We ran PBE on Al$_\text{Hg}$ (site 4 of 4) in Br$_2$Hg$_3$SSe [C2, no. 5] (16.7% Al substitution) and found that its mean distance from the doped site to its 2 nearest neighbours is 2.302 Å and its change in volume per atom is 18.45 %.
We ran PBE+D3(BJ) on Sb$_\text{Te}$ in trigonal Te (11.1% Sb substitution) (remark: doubtful) and found that its mean distance from the doped site to its 2 nearest neighbours is 3.010 Å.
When Cl$_\text{Se}$ (site 3 of 4) in AlGaP$_2$Se$_8$ [C2, no. 5] (12.5% Cl substitution) is calculated with PBEsol, the mean distance from the doped site to its 2 nearest neighbours is 2.740 Å and the change in volume per atom is 12.50 %.
We ran r2SCAN on S$_\text{F}$ in elpasolite Cs$_2$F$_6$NaY [Fm$\bar{3}$m, no. 225] (16.7% S substitution) and found that its mean distance from the doped site to its 2 nearest neighbours is 2.718 Å and its change in volume per atom is 13.60 %.
When Hf$_\text{Fe}$ in AlC$_2$Fe$_6$In [Fm$\bar{3}$m, no. 225] (8.33% Hf substitution) is calculated with PBEsol, the mean distance from the doped site to its 2 nearest neighbours is 2.111 Å and the change in volume per atom is 6.232 %.
We ran PBEsol on Br$_\text{O}$ (2-fold site) in O$_2$Ti [Pnma, no. 62] (1 of 16 replaced) and found that its mean distance from the doped site to its 2 nearest neighbours is 2.553 Å and its change in volume per atom is -0.537 %.
When As substituting for O (site 1 of 2) in GeHfO4 [P63mc] (1 in 24) is calculated with PBEsol, the mean distance from the doped site to its 2 nearest neighbours is 2.535 Å and the change in volume per atom is -4.286 %.
We ran PBE on Zn$_\text{Cu}$ (site 2 of 2) in Cu$_2$O$_2$Pb [C2/c, no. 15] (25% Zn substitution) (remark: doubtful) and found that its mean distance from the doped site to its 2 nearest neighbours is 1.956 Å.